DFT results

Ni-Ag compound NiAg3 [P6_3/mmc] by PBEsol -> mean atomic volume 15 Å³/atom